Calculations on BeZnSe2 (P1) with HLE17 yield a theoretical energy gap of 3.24 eV.
With HSE06, we obtain for tetragonal Al1 Au1 Se4 Sn1 (I-4, no. 82) a CBM effective mass of 0.16 m_0.
Calculations on β-oxygen (O) (at 1 GPa) with optB88-vdW yield a maximum atom-resolved spin moment of 1.000 Bohr magnetons.
Calculations on orthorhombic Al6 P1 Sb5 (Pmmm, no. 47) with LAK yield a N(E) within ~0.4 eV of E_F of 0.443 states/eV per atom.
Calculations on monoclinic Au2 Sc3 Sn2 Zn2 (Cm, no. 8) with PBEsol yield a theoretical energy gap of 0.00 eV.
With HSE06, we obtain for VTaS4 (P2/c) a N(E) within ~0.4 eV of E_F of 0.421 states/eV per atom.
Calculations on tetragonal Ag1 Al1 Se4 Ti1 (I-4, no. 82) with PBEsol (remark: doubtful) yield a m_h* (harmonic average over directions) of 1.075 m_0.
Calculations on hexagonal Cl1 H1 O1 Sr1 (P63mc, no. 186) with PBEsol+D3 yield a theoretical energy gap of 4.88 eV.
Calculations on RuAsSe (P21) (+3% biaxial strain in the (001) plane) with r2SCAN-L yield an E(ε) − E(0) of 28.61 meV atom⁻¹ and a direction-averaged in-plane stress σ_ip (positive for tension) of 8.164 GPa.
Calculations on tetragonal Co1 Ir1 Lu2 (P4/mmm, no. 123) with revTPSS (remark: doubtful: the cell may not be fully relaxed) yield a ΔE_f of -0.66 eV/atom.
With LMBJ, we obtain for Sr2AlNbO6 (Fm-3m) (remark: doubtful) a m_h* (harmonic average over directions) of 1.327 m_0.
Calculations on tetragonal Cu8 Ga1 (I4/mmm, no. 139) (uniaxial strain ∥ [001]: +2%) with r2SCAN yield a N(E) within ~0.2 eV of E_F of 0.302 states/eV per atom, an E(ε) − E(0) of 0.877 meV atom⁻¹ and an axial stress under uniaxial loading (tensile positive) of 1.252 GPa.